Computed values

At the transition-state theory on r2SCAN+rVV10 level, the reaction Si-C + HCl → Si-Cl + H-C of one molecule with one Si-C bond in amorphous silicon oxycarbide with 9% C and no H (modelled as Si42C10O64) (at one 1.97 Å bond picked for a low transition state, with the attacked Si bonded to 2 O and 2 C, and the leaving C to 4 Si at angles of 84°, 104° and 129° to the bond) (remark: not checked against measurements; the glass is a bond-switching model; no tunnelling or back reaction) shows a base-10 logarithm of the ZPE-inclusive rate prefactor in s⁻¹ at 900 °C of 12.2.
According to RPBE//rev-vdW-DF2, the reaction Al(acac)(CH3)* → Al(acac)* + CH3* on Al-terminated NiAl(100) (acac: acetylacetonate) has a transition-state energy relative to the adsorbed reactant of 1.16 eV.
At the rev-vdW-DF2 level, the reaction SiH3N(CH3)2* → N(CH3)2* + SiH3* on Si-terminated PtSi(011) (axes b < a < c) precovered with 3.8 CH2CHCH2 per nm² (slab cell with a surface area of 1.58 nm²) shows a stretched N-Si bond length in the TS geometry (bond breaking) of 1.99 angstrom, a transition-state imaginary-mode wavenumber with immobile slab atoms, sign dropped of 221 cm^-1, a q_Bader(ads) at the TS of -0.22 e and a ΔZPE‡ (forward) of 0.04 eV.
According to RPBE at r2SCAN's lattice, C on O's site next to N on O's site in HfO2 (space group Pca21) (charge +1, at a 4-fold site of O, C1 symmetry, local vibrational mode: the only one, mainly a stretch of N-C) (remark: its lab check passed, but had no case like this) has a harmonic vibrational wavenumber of 1309 cm^-1.
According to B3LYP-D4/C-PCM, the TS1 structure for attack of HF on Si(OH)F2-OSiH3 (a molecular model of SiO2) leading to Si–O cleavage in water (no further explicit waters, etchant at 1 mol/L, associative path; at this point: Si-F forms and H transfer) has a Si–O distance to the leaving group of 1.595 angstrom, a magnitude of the imaginary vibrational frequency of 750 cm^-1, a forming Si–F bond distance of 2.160 angstrom and a ∠(forming bond, bond to LG) of 87 deg.
According to HSE, the Li-Ga pair (LiZn–GaZn) in IGZO (space group No. 10) (Ga and Zn ordered in rows, charge +1, spin 1/2, about C1 symmetry, nucleus: O with 2 Ga at 1.85 to 2.12 Å and 2 Zn at 2.05 to 2.06 Å, 2.62 Å from the atom with the most spin) has a ¹⁷O HFC principal value A_ii (lowest in magnitude) of 3.72 MHz, a ¹⁷O HFC principal value A_ii (second largest in magnitude) of 3.93 MHz, a ¹⁷O HFC principal value A_ii (greatest in magnitude) of -31.6 MHz and a core contribution to the ¹⁷O Fermi contact term of 9.83 MHz.
At the HSE level, O on N's site next to O on N's site in wurtzite AlN (space group P63mc) (charge -1, spin 1/2, about C1 symmetry) (remark: this charge is never the stable one) shows a total aluminum spin population of 0.68 electrons, a total nitrogen spin population of 0.29 electrons and a total oxygen spin population of 0.03 electrons.
According to r2SCAN with half a core hole, an O atom (neighbours Ga at 1.90 Å (which has 4 O), Zn at 2.04 Å (4 O), Zn at 2.19 Å (4 O), In at 2.21 Å (5 O); 2.19 Å from the defect) at an O vacancy (charge 0; the missing O was bonded to 3 In and 1 Zn; nearest metals In at 2.2 Å, In at 2.3 Å, Zn at 2.4 Å, Zn at 3.2 Å and Zn at 3.2 Å) in amorphous In-Ga-Zn-O (In:Ga:Zn = 2:1:3) (remark: such values missed their lab check; a learned potential made the glass; it may ionize in a larger cell; includes a lasting rearrangement of the glass) has an E_onset(with defect) − E_onset(without defect) for the same atom's O K-edge absorption of -0.01 eV and a shift in the center of gravity of the O K-edge absorption relative to the same atom without the defect of -0.40 eV.
At the r2SCAN on r2SCAN+rVV10 geometries level, a Br atom (in Br3Ti; bonded to Ti; accepting an H bond from O) of the adsorbed product of the step O-H* + TiBr4 → O-TiBr3* + HBr on hydroxylated anatase TiO2 (001) facet with 4.7 singly coordinated OH groups per nm² (θ = 0.78 nm⁻²) (remark: the real surface's full reconstruction is left out; the product may have lower forms) shows a net Bader charge of the bromine atom in the ground state of -0.48 e, a Bader charge on core-ionised Br, counting the hole's positive charge of 0.14 e and an increase in the adsorbate's Bader electron population with the core hole (an overestimate of the charge transfer) of 0.21.
According to G0W0 from r2SCAN + r2SCAN relaxation energies, a Ti interstitial (Ti_i) in Al7 B1 N8 (space group No. 8) (chemically ordered alloy) (remark: a lower state may be missing; the guest may have taken a host atom's site; less sure for a partly filled d or f shell; a charge may not be stable; the host's gap may be too narrow; not converged with the cell's size; not checked against measurements) has an E(2+/1+) - E_VBM of 3.40 eV.
According to r²SCAN, the vacancy-Sn pair (VO–SnIn) in c-indium oxide (indium site having 6 oxygen neighbours, mean distance 2.19 Å, excess of spin-up over spin-down worth 1 μB at charge +2 and 0 μB at charge +1) (remark: one charge is never the lowest (negative U); the pair isn't bound at some charges; from an extrapolated curve; such barriers missed their lab check, and real ones can be far lower) has an E_b,n (classical, CC diagram, q = +2 before capture) of 0.01 eV and a Marcus barrier for conduction-band electron capture by the +2 charge state of 0.02 eV.
According to r2SCAN ΔSCF on r2SCAN+rVV10 geometries, a surface N atom (bonded to H and Si, and to Si of the adsorbate; donating an H bond to N; level with the adsorbate-free surface's top heavy atom) beside the adsorbed product of the step N-Si(SiCl3)Cl2* + H → N-Si(SiCl3)Cl* + HCl (earlier: Si2Cl6 binds at N-H and loses Cl as HCl; SiCl3 = trichlorosilyl) on NH2/NH-terminated β-Si3N4(0001) with 6.0 NH2 nm⁻² and 6.0 NH nm⁻² (θ = 0.67 nm⁻²) (remark: its lab check passed, but had no case like this; the product may have lower forms) has a N 1s BE (vs. E_vac of the adsorbate-free surface, one-point calibration to experiment) of 401.61 eV, a XPS chemical shift of N 1s from the substrate component of 1.19 eV, a N 1s initial-state shift vs. the substrate line of 1.16 eV and a screening component of the substrate-referenced nitrogen 1s binding-energy shift of 0.03 eV.
According to r2SCAN+rVV10, Er-substituted polar orthorhombic HfO2 with Er on 6.25% of cation sites and 1.56% of the O sites vacant to compensate it (lattice-matched to the polar phase's (001) plane under +2% biaxial strain, own minimum-energy orientation, cation disorder from a single Hf30Er2O63 SQS) (remark: not checked against measurements) has a total energy relative to the ferroelectric orthorhombic (Pca2_1) film of -15.7 meV per formula unit.
At the GGA-PBEsol level, germanium telluride (space group No. 160) (polar rhombohedral structure, in uniaxial strain normal to (0001), lateral lattice held) (remark: not checked against measurements; the functionals may not fail in the same way) shows a theoretical strength in uniaxial strain, taken at the first true-stress peak of 3.70 GPa and a nominal tensile strain at the stress maximum of 18 %.
At the HSE06 + one-dimensional multiphonon theory level, a vacancy of Sr in tetragonal SrTiO3 (space group I4/mcm) (net spin 1 μB at charge -1 and 0 μB at charge -2) (remark: one charge is never the lowest (negative U); depends on the cell's size; may include a distortion of the host itself; from an extrapolated curve; other routes probably dominate; such values missed their lab check badly, and real capture can be far faster) shows a direct non-radiative multiphonon capture cross-section for holes at 300 K, defect initially in charge state -2 of 2.7e-17 cm², a direct non-radiative multiphonon capture cross-section for holes at 150 K, defect initially in charge state -2 of 7.7e-19 cm², a direct non-radiative multiphonon capture cross-section for holes at 450 K, defect initially in charge state -2 of 1.2e-16 cm², a hole trapping coefficient at 300 K via direct multiphonon emission, trap charge state -2 prior to capture of 1.8e-10 cm³/s and an activation energy of the hole capture cross section near 300 K for charge state -2 of 0.11 eV.
According to CCSD(T)//ωB97X-D3(BJ), the gas-phase ligand exchange TiH3F + BH3 → TiH4 + BH2F (remark: not checked against measurements) has a heat of reaction ΔH at 298 K of 99.4 kJ mol⁻¹.
According to HISS, a Si vacancy with added 4 H near the interface of HfO2 on Si(001) (depth 3.1 Å in the Si, upper (001) face against HfO2, interface 1) (remark: one site in one model; not checked against measurements) has an E_b(4 H), free-atom reference, positive if bound, E_F at E_C(Si) of 12.11 eV.
At the r2SCAN+rVV10 level, a surface Co atom (bonded to 9 Co, and to O of the adsorbate; 0.1 Å above the adsorbate-free surface's top heavy atom; one of 2 alike) beside intact adsorbed butanal on clean Co(0001) (θ = 1.19 nm⁻²) shows a smallest bonded Co–Co distance of 2.42 angstrom, a maximum bond distance r_max(Co–Co) of 2.56 angstrom and a substrate–adsorbate bond distance d(Co–O) of 2.02 angstrom.
According to harmonic transition-state theory on optB88-vdW//rev-vdW-DF2, the reaction SiH2I2* → SiH2I* + I* on Mo(111) (remark: the same calculation in rev-vdW-DF2 missed its lab check on barriers; it probably has a faster way to split; the saddle is mainly another motion than the bond's breaking; a reactant or product has no intact minimum; further bonds break past the saddle) has a decadic logarithm of the forward rate coefficient in s⁻¹ at 200 °C of 12.6, a decadic logarithm of the forward rate coefficient in s⁻¹ at 300 °C of 12.6 and a decadic logarithm of the forward rate coefficient in s⁻¹ at 400 °C of 12.6.
According to RPBE//r2SCAN+rVV10, H-terminated Ge(100)-(2×1) (one H on each dimer atom) after adsorption of 6.3 O per nm² (1.28 nm² slab cell) (remark: a rebuilt layer, which a real surface needn't reach; r2SCAN+rVV10 missed its lab check on level shifts) has a shift of the vacuum level from the unmodified surface, relative to the potential deep in the slab of 0.63 eV.
At the PBEsol ΔSCF on r2SCAN+rVV10 geometries level, a Cl atom (in Cl3Nb; bonded to Nb, and to Si of the surface; Cl-Nb 2.54 Å, Cl-surface Si 2.28 Å) of reacted NbCl5 (split into Cl3Nb (on Ni and Si), Cl (on Si) and Cl (on Ni and Si)) on bare NiSi(010), in the setting Pnma, whose b is the shortest axis (coverage 0.89 per nm²) (remark: its lab check passed, but had no case like this; the thin slab distorts; the surface is metastable, as it has a lower form; other products may be lower) shows a binding energy of the Cl 2p3/2 photoemission line (zero at the Fermi level, calibrated using one measured line) of 198.92 eV.
According to TASK, W on Ga's site with added H near the interface of amorphous Al2O3 on β-Ga2O3(-201) (7.0 Å from interface 1 on the β-Ga2O3 side) (remark: one site in one model; the passivant doesn't stay bonded at the defect; its depth differs with its charge; not checked against measurements) has a (+4/+3) charge transition level above the VBM of β-Ga2O3 of 1.12 eV, a (+3/+2) charge transition level above the VBM of β-Ga2O3 of 1.85 eV, a (+2/+1) charge transition level above the VBM of β-Ga2O3 of 2.84 eV and a (+1/0) charge transition level above the VBM of β-Ga2O3 of 3.68 eV.
At the r2SCAN ΔSCF on r2SCAN+rVV10 geometries level, an N atom (bonded to 2 C and Hf; one of 2 alike) of intact adsorbed HfCp(NMe2)3 on hydroxyl-covered wurtzite-type ZnO(0001) bearing 5.6 bridge-bonded OH groups per square nanometer (θ = 0.92 nm⁻²) (remark: not checked against measurements; the slab has an unscreened polarization field; partly dissociated, with a bond stretched by over 18%; a bond of the surface opens) shows a N 1s binding-energy shift relative to gas-phase HfCp(NMe2)3 (N bonded to 2 C and Hf), averaged over 3 atoms of this kind of -2.98 eV, an initial-state part of the N 1s shift relative to N bonded to 2 C and Hf in gaseous HfCp(NMe2)3, a mean over 3 such atoms of -2.03 eV and a core-hole screening contribution to the nitrogen 1s shift relative to N bonded to 2 C and Hf in gaseous HfCp(NMe2)3, mean of 3 such atoms of -0.95 eV.
According to optB86b-vdW on r2SCAN geometries, Ge interstitial migration in zirconium diboride (space group No. 191) (remark: not checked against measurements) has an E_m in the (001) plane of 4.71 eV and an upper bound on the 3D migration barrier of 4.91 eV.